DFT results

In the lab, BiTeI (P3m1) shows a density of 6.91 g/cm³.
Task: estimate the r²SCAN+rVV10 result for orthorhombic bismuth telluride iodide (Pnma, no. 62).
Answer: density 6.79 g/cm³ and cohesive energy 2.50 eV/atom

Q: What does hybrid DFT (HSE06) give for rhombohedral CrTh2TiN6 (R3, no. 146)?
A: The calculated band gap is 1.65 eV.

Q: What does r²SCAN+rVV10 give for Cd2(BF4)As (I-42d)?
A: The density is 3.95 g/cm³ and the cohesive energy is 4.00 eV/atom.

Experimentally, CuS (covellite, P63/mmc) has a formation enthalpy of -50.6 kJ/mol, or -0.262 eV/atom (298 K).
Task: estimate the r²SCAN+rVV10 result for rhombohedral cupric sulfide (R-3m, no. 166).
Answer: formation energy -0.09 eV/atom

Q: What does r²SCAN+rVV10 give for rhombohedral LuInSe2 (R-3m, no. 166)?
A: The calculated least direct gap is 1.86 eV.

Q: What does r²SCAN+D4 give for tetragonal LiLaOI2 (P4/nmm, no. 129)?
A: The formation energy is -2.38 eV/atom.

Q: What does DFT (r2SCAN) give for BaAl2Ge2 (I4/mmm)?
A: The magnetic moment is 0.00 μB/atom.

Task: estimate the DFT (r2SCAN) result for cubic Sr2NbMoO6 (Fm-3m, no. 225).
Answer: formation energy -2.91 eV/atom

Q: What does phonons alone in r²SCAN, at 300 K give for tetragonal Zr2GeSb3 (P-4m2, no. 115)?
A: The mean free path of electrons at 300 K in r2SCAN is 8.3 nm.

Task: estimate the DFT (r2SCAN) result for delafossite CuRhO2.
Answer: magnetic moment 0.00 μB/atom

Task: estimate the DFT (r2SCAN) result for trigonal K2Pd5Se6 (P-3m1, no. 164).
Answer: volume 22.4 Å³/atom

Q: What does DFT (r2SCAN) give for cubic LiPd2Al (Fm-3m, no. 225)?
A: The resistivity at 300 K of a square wire 8 nm wide in r2SCAN is 17.2 μΩ cm.